Simulation summary

Formula & Symmetry & Theory & Hole mass (in the ab plane) [m_e] \\
\hline
trigonal Sr₄V₂O₉ & No. 165 & DFT (r2SCAN) & 18 \\